First-principles data

| compound | symmetry | case | functional | remark | site preference energy (by which it's more stable than Mn on Ni's site, with the chemical potentials of the host's elements equally far below the pure elements') [eV] |
|---|---|---|---|---|---|
| cubic NiAl | Pm-3m | point defect Mn_Al, CsCl-type, supercell with 108 lattice sites | DFT-r2SCAN | not checked against measurements; the lone C has another site of nearly the same energy | 0.54 |